Simulation summary

Q: What does r²SCAN give for an O atom (neighbours In at 2.09 Å (which has 6 O), In at 2.14 Å (5 O), In at 2.17 Å (6 O), In at 2.20 Å (5 O); 3.01 Å from the defect) at an O vacancy (charge 0; the missing O was bonded to 4 In; nearest metals In at 1.6 Å, In at 1.8 Å, In at 2.2 Å, In at 2.5 Å and In at 3.6 Å) in am-In$_2$O$_3$ (remark: such values missed their lab check; a learned potential made the glass)?
A: The ¹⁷O NMR quadrupolar coupling parameter C_Q is -1.72 MHz and the quadrupolar asymmetry is 0.19.

Task: estimate the HSE06 on r²SCAN geometries result for an O atom (neighbours Ga at 1.83 Å (which has 4 O), Ga at 1.97 Å (5 O), In at 2.11 Å (4 O); 5.81 Å from the defect) at an O vacancy holding one H (charge 0; as H on metal; the missing O was bonded to 3 Ga; nearest metals Ga at 1.8 Å, Ga at 1.8 Å, Ga at 2.4 Å, Ga at 3.4 Å and Ga at 3.5 Å) in amorphous indium-gallium oxide (1:5 In:Ga) (remark: not checked against measurements; a learned potential made the glass; this form is never the stable one in HSE06).
Answer: Fermi contact coupling A$_{iso}$ of ¹⁷O -51.6 MHz, principal ¹⁷O hyperfine coupling constant of smallest magnitude -38.1 MHz, intermediate-magnitude principal value of the ¹⁷O hyperfine tensor -38.6 MHz and largest-magnitude ¹⁷O A-tensor principal component -78.0 MHz

Task: estimate the B3LYP-D4/C-PCM result for the first transition state in the aqueous cleavage of the Si-N bond of Si(NH2)2-NH in the ring Si(NH2)2NH(SiH2NH)2 (a cluster model of silicon nitride) by H3PO4 (3 further explicit waters, etchant at 1 mol/L, associative path; at this point: Si-O forms).
Answer: interatomic distance r(Si-N) for the bond to the departing group 1.708 Å, magnitude of the imaginary wavenumber 78 cm^-1, incipient Si–O bond length 2.437 Å and ∠(forming bond, bond to LG) 88 °

Q: What does HSE06 + Boltzmann transport with a constant relaxation time give for MoSi2-type Hf$_2$Cu (crystal structure from r2SCAN) (remark: the same calculation in r2SCAN missed its lab check on Hall coefficients for a constant mean free path; a component's sign depends on the scattering that is assumed)?
A: The weak-field ordinary Hall coefficient at 295 K with the magnetic field along the a axis is 8.95 ×10⁻¹⁰ m³/C, the initial slope dρ_H/dB of the ordinary Hall resistivity at 295 K for B ∥ c (negative if electron-like) is 0.568 ×10⁻¹⁰ m³/C and the ordinary Hall coefficient R$_0$ in the weak-field limit at 295 K, averaged over directions (negative for electron-like carriers) is 6.16 ×10⁻¹⁰ m³/C.

Q: What does a collision-limit estimate on ωB97M-V//PBE0-D3(BJ) give for the gas-phase reaction Ir(iPr-amd)(CO)2 → Ir(CO)2 + iPr-amd (iPr-amd: N,N'-diisopropylacetamidinato) (remark: not checked against measurements; unsure, as CCSD(T) disagrees; spin-orbit coupling is treated only roughly)?
A: The log10 k$_∞$ (s⁻¹), upper bound, 200 °C is -26.1, the log10 k$_∞$ (s⁻¹), upper bound, 300 °C is -18.1 and the log10 k$_∞$ (s⁻¹), upper bound, 400 °C is -12.5.

Task: estimate the optB88-vdW//rev-vdW-DF2 result for the reaction MoOCl4* + Si* → MoOCl3* + SiCl* on Si-terminated hexagonal MoSi2(10-11) (remark: this method puts whole depositions too far uphill).
Answer: energy change of the surface reaction, each species adsorbed on its own -0.67 eV

Task: estimate the r²SCAN on HSE06 geometries result for interstitial Na in alpha-quartz SiO2 [P3221] (charge 0, spin 1/2, about C1 symmetry, nucleus: O with 2 Si at 1.60 to 1.61 Å, 3.75 Å from the atom with the most spin) (remark: this charge is never the stable one).
Answer: ¹⁷O quadrupole coupling constant -5.22 MHz and spin-up minus spin-down electron count in the atom's Voronoi cell 0.026 electrons

Task: estimate the LAK on r²SCAN geometries result for an O atom (neighbours Zn at 1.92 Å (which has 4 O), Zn at 2.01 Å (3 O), Zn at 2.07 Å (4 O), Zn at 2.14 Å (4 O); 2.5 Å from the defect) at an O vacancy holding one H (charge +1; as H on metal; the missing O was bonded to 1 In and 3 Zn; nearest metals Zn at 1.8 Å, In at 2.1 Å, Zn at 2.3 Å, Zn at 2.5 Å and Zn at 3.6 Å) in non-crystalline In–Ga–Zn oxide with [In]:[Ga]:[Zn] = 1:1:2 (remark: such values missed their lab check; a learned potential made the glass; the sign means little, as η is near 1).
Answer: ¹⁷O NMR quadrupolar coupling parameter C_Q 1.68 MHz and quadrupolar asymmetry 0.95

Task: estimate the DD-PBE0 on r²SCAN geometries result for an K atom dissolved interstitially in amorphous Al$_2$SiO$_5$ (charge q = +1, E$_F$ − E$_{VBM}$ = E$_g$/2, mean of the per-cell minimum-energy sites) (remark: not checked against measurements; a learned potential made the glass).
Answer: solution energy relative to a free K atom -3.57 eV

Task: estimate the CCSD(T)//ωB97X-D3(BJ) result for gaseous AlH3(NEtMe2) (name: (ethyldimethylamine)trihydridoaluminium (DMEAA)) (remark: not checked against measurements).
Answer: vertical ionization potential 9.75 eV and IP_ad 8.55 eV

Q: What does PBE0-D3(BJ)/SMD//B3LYP-D4 with 12 explicit outer waters give for the reaction [Cd(H$_2$O)$_7$]²⁺ + C$_3$H$_4$N$_2$ ⇌ [Cd(C$_3$H$_4$N$_2$)(H$_2$O)$_5$]²⁺ + 2 H$_2$O in aqueous solution (ligand, in any protonation state: imidazole) (remark: the same calculation in ωB97M-V/SMD missed its lab check; the method's mean absolute error on like measurements is 2.2 log units)?
A: The lg K for complex formation at 25 °C is 7.1.

Task: estimate the r²SCAN with HSE06 band edges result for Ti at the Si position (Ti$_{Si}$) in sinoite (Si$_2$ON$_2$) (remark: such peaks were too low in GaN; this method missed its lab check on levels).
Answer: luminescence band maximum for radiative capture of a hole by the defect with charge -1 3.73 eV

Task: estimate the HSE result for B on Ba's site in rhombohedral BaTiO3 [R3m].
Answer: distance between B and its nearest neighbor O in the +1 charge state 1.38 Å, distance of the B atom from the lattice site, charge +1 1.75 Å, distance between B and its nearest neighbor O in the 0 charge state 1.38 Å and distance of the B atom from the lattice site, charge 0 1.74 Å

Q: What does binary-encounter-Bethe (BEB) theory on Hartree-Fock orbitals with an ωB97M-V threshold give for gaseous ScCl3(OH2) (name: aquatrichloroscandium) (remark: not checked against measurements; Hartree-Fock's electronic state may differ from DFT's)?
A: The total electron-impact ionization cross section Q$_{ion}$(12 eV) is 0.108 Å², the total electron-impact ionization cross section Q$_{ion}$(15 eV) is 1.96 Å², the total electron-impact ionization cross section Q$_{ion}$(20 eV) is 5.53 Å², the total electron-impact ionization cross section Q$_{ion}$(30 eV) is 10.1 Å², the total electron-impact ionization cross section Q$_{ion}$(50 eV) is 13.8 Å² and the total electron-impact ionization cross section Q$_{ion}$(70 eV) is 14.5 Å².

Task: estimate the GGA-PBEsol result for interstitial O diffusion in rock-salt TiN (path: the lowest for long-range travel) (remark: not checked against measurements).
Answer: lowest principal component of the activation elastic dipole tensor, transition state minus the orientation average of the ground state (positive if the crystal expands) -0.1 eV, intermediate principal component of the activation elastic dipole, saddle point minus orientation-averaged ground state (positive if it expands the crystal) -0.1 eV and highest principal value of the activation elastic dipole tensor (saddle point minus orientation-averaged ground state, positive for expansion) 3.8 eV

Q: What does RPBE//rev-vdW-DF2 give for MoBr adsorbed on Si-terminated Mo3Si(110) (remark: the same calculation in rev-vdW-DF2 missed its lab check)?
A: The formation energy (reference species: Mo(s), HBr(g), H$_2$(g)) is -0.76 eV.

Task: estimate the r²SCAN with semicore states result for a Zn atom (bonded to 5 O at 1.97 to 2.22 Å) in amorphous indium-zinc oxide (1:3 In:Zn) (defect-free, melt-quenched sample 2) (remark: such values missed their lab check; a learned potential made the glass).
Answer: C_Q (e²qQ/h) of ⁶⁷Zn 22.5 MHz

Task: estimate the rev-vdW-DF2 result for Al(N(CH$_3$)$_2$)I* dissociation to AlI* + N(CH$_3$)$_2$* on γ-TiAl(110) (Al-terminated) (remark: this method puts whole depositions too far uphill).
Answer: energy change of the surface reaction, each species adsorbed on its own 0.43 eV

Q: What does r²SCAN+rVV10 give for the reaction P-O + HCl → P-Cl + H-O of one molecule with one P-O bond in phosphosilicate glass (PSG) with P:Si = 1:8 (Si$_{32}$P$_4$O$_{74}$ model) (one site chosen for a low-lying TS, d(P–O) = 1.6 Å, ∠P–O–P = 133°, 4 O on the attacked P, 2 P on the leaving O) (remark: the glass is a bond-switching model)?
A: The ZPVE contribution to the reactant-complex energy (w.r.t. the infinitely separated molecule and glass) is 0.06 eV and the reaction-energy zero-point correction ΔZPE (free gas and pristine glass as reference) is 0.14 eV.

Q: What does r²SCAN + SOC give for SrNi3Ge2 [P63/mmc] (remark: not checked against measurements)?
A: The ballistic-limit conductance per cross-sectional area, current crossing the (0001) plane is 0.133 ×10¹⁵ S/m², the ballistic-limit conductance per cross-sectional area, current crossing the (10$\bar{1}$0) plane is 0.716 ×10¹⁵ S/m², the ballistic-limit conductance per cross-sectional area, current crossing the (11$\bar{2}$0) plane is 0.695 ×10¹⁵ S/m², the ballistic-limit conductance per cross-sectional area, current crossing the (10$\bar{1}$1) plane is 0.696 ×10¹⁵ S/m² and the ballistic conductance per area, mean over all planes is 0.565 ×10¹⁵ S/m².

Task: estimate the HSE06 (partly with r²SCAN force constants) + T-matrix and Boltzmann transport result for Ni at the Ga position (Ni$_{Ga}$) in monoclinic Ga$_2$O$_3$ (octahedral Ga site, charge -1, 2 unpaired electrons, no free-carrier scattering, 1e20 defects/cm³, axes b < c < a) (remark: the same calculation in r2SCAN missed its lab check on dopants that give free carriers; the defect's scattering is probably a little low; leaves out scattering by the defect's spin or reorientation).
Answer: lattice contribution to the thermal conductivity parallel to a at 300 K 12.0 W/(m·K), κ$_L$ along b at 300 K 19.3 W/(m·K) and κ$_{ph}$ (⊥ ab, T = 300 K) 16.2 W/(m·K)

Task: estimate the ωB97M-V/C-PCM//B3LYP-D4 result for the cleavage of the Ga–P bond by aqueous OH⁻ in the Ga(OH)$_2$(H$_2$O)-PH$_2$ cluster model of GaP (2 more waters included explicitly, 1 mol dm⁻³ etchant, proceeds by hydrolysis) (remark: this method missed its lab check; the metal has fewer neighbors than in many solids, so may react far more easily than its film; the metal may hold too few waters; ωB97M-V's barriers on metals are below measured ones).
Answer: Δ‡G at 25 °C (greatest increase from the reactants or any preceding local minimum) 97.3 kJ mol⁻¹ and log10 of the reaction rate per bond in 1/s from the Eyring equation at 25 °C with 1 M etchant -4.3

Task: estimate the rev-vdW-DF2//r²SCAN+rVV10 result for MgCp2 adsorbed on hydroxylated monoclinic ZrO2(-111), with 4.5 bridging OH per nm² (molecular adsorption, coverage 0.75 nm⁻²) (remark: not checked against measurements; partly dissociated, with a bond stretched by over 18%; a bond of the surface opens).
Answer: adsorption energy, defined as E(adsorbate/surface) − E(surface) − E(free adsorbate) -1.39 eV

Q: What does B3LYP-D4/C-PCM with no outer waters give for [Ru(C$_3$H$_4$N$_2$)(OH)(H$_2$O)$_4$]⁺(aq) (octahedral, singlet, ligand bound by 1 ring N, protonated at ring N; ligand, in any protonation state: pyrazole)?
A: The highest vibrational wavenumber in the harmonic approximation is 3816 cm^-1.